formula, symmetry, method, result, observed
YOHF₂, Pna2₁, PBE, ρ 4.24 g/cm^3; E_compound − E_competing phases 32 meV atom⁻¹; atomisation energy per atom 5.48 eV atom⁻¹, -
KCoO2, I-4, r2SCAN+U, ρ 3.57 g/cm^3; E_compound − E_competing phases 29 meV atom⁻¹, "KCoO2 (tetragonal, P4/nmm): density 3.65 g/cm³ (powder, directly measured, not X-ray density)"
CrO₅As, Cc, r2SCAN+U, ρ 3.46 g/cm^3, -
Cu₂S (copper(I) sulfide), P4/nmm, r2SCAN+rVV10, modulus of elasticity in shear 17 GPa; elastic modulus (E) 43 GPa, -